Computed values

Formula; System; Theory; Remark; EB(Zn 2p3/2) (adsorbate-free surface E_vac = 0, calibrated to one experimental line) [eV]
hydroxylated rutile SnO2(110) slab, 4.7 terminal OH and 4.7 μ-OH per nm²; Zn atom (bonded to 5 O and Sn of the surface) of the adsorbed product of the step O-H* + O-ZnEt* → (O)2Zn* + C2H6 (earlier: ZnEt2 binds at O-H and loses Et as C2H6), surface coverage 0.78 nm⁻²; r2SCAN ΔSCF on r2SCAN+rVV10 geometries; "its lab check passed, but had no case like this; its calibration, in a metal, may not carry over; the product may have lower forms"; 1027.86
hydroxylated wurtzite ZnO(0001) with a bridging OH density of 5.6 × 10¹⁴ cm⁻²; "surface Zn atom (bonded to 3 O, and to O of the adsorbate; 1.4 Å below the adsorbate-free surface's top heavy atom; one of 2 alike) beside intact adsorbed Mo(CO)6, surface coverage 0.92 nm⁻²"; r2SCAN ΔSCF on r2SCAN+rVV10 geometries; "its lab check passed, but had no case like this; the slab has an unscreened polarization field; the slab's own field lowers the top's lines by roughly 0.2 eV against the substrate's; its calibration, in a metal, may not carry over; a bond of the surface opens"; 1024.29